First-principles data

At the DFT-LDA level, the tetragonal polymorph of ZrO2 (P42/nmc) with 3.12% of its cation sites taken by Sc and 3.12% by Nb (unstressed, disorder represented by a single Zr30ScNbO64 quasirandom cell) (remark: not checked against measurements) shows a pseudocubic short-axis length of 5.027 Å, a middle pseudocubic lattice parameter of 5.028 Å and a max(apc, bpc, cpc) of 5.107 Å.

At the B2GP-PLYP-D3(BJ)//ωB97X-D3(BJ) level, gaseous GeCl4 (name: germanium tetrachloride) shows a vertical ionization energy of 11.88 eV.

At the rev-vdW-DF2 level, the dissociation of Mo(NH2)Br* into MoBr* and NH2* on Mo/N-terminated β-Mo2N(001) (remark: this method puts whole depositions too far uphill; the program warned about an electronic state) shows a reaction energy E_rxn, non-interacting separate adsorbates of 0.70 eV.

According to r²SCAN + T-matrix and Boltzmann transport, C-site Y in 3C-silicon carbide (Y relaxes away from the ideal site, net defect charge +3, phonon scattering by carriers not included) (remark: this method missed its lab check on dopants that give free carriers; the defect's scattering is probably a little low; may not be converged in the phonon mesh) has a phonon thermal conductivity at 300 K and a defect density of 1 × 10¹⁷ cm⁻³ of 502 W/m·K, a phononic thermal conductivity at 300 K with 1 × 10¹⁸ defects per cubic centimeter of 475 W/m·K, a phononic thermal conductivity at 300 K with 1 × 10¹⁹ defects per cubic centimetre of 348 W/m·K and a lattice thermal conductivity at 300 K for a defect concentration of 1 × 10²⁰ cm⁻³ of 150 W/m·K.